Simulation summary

Task: estimate the r²SCAN+rVV10 result for the reaction O-TaCl4* + NH3 → O-TaCl3(NH2)* + HCl (co-reactant's ligand exchange; following O-H* + TaCl5 → O-TaCl4* + HCl; the grafted Ta is bonded to one O and one OH of the surface) on α-cristobalite SiO₂(101) with 4.9 Q3 silanols (single Si-OH) per nm² (1.63 nm² surface cell) (remark: this method missed its lab check on barriers).
Answer: activation energy from the adsorbed state 1.54 eV, TS energy vs. separated reactants 0.05 eV, backward barrier from the adsorbed products 0.01 eV and overall reaction barrier, maximum energy rise from any state to a subsequent state, including product desorption 1.98 eV

Q: What does HSE06-D3(BJ)//r²SCAN+rVV10 with a ωB97M-V cluster correction give for the etch step (*Si)SiF3 + HF(g) + HF(g) → *SiH + HF(g) + SiF4(g) (HF breaking the last Si-Si back bond, with a second HF as the proton's relay; once the site has reacted with 2 HF) on Si(110) surface with each topmost Si atom bonded to one H atom (1.25 nm² surface cell) (remark: r2SCAN+rVV10 missed its lab check on barriers)?
A: The activation energy from the adsorbed state is 2.04 eV and the ETS (relative to separated reactants) is 1.49 eV.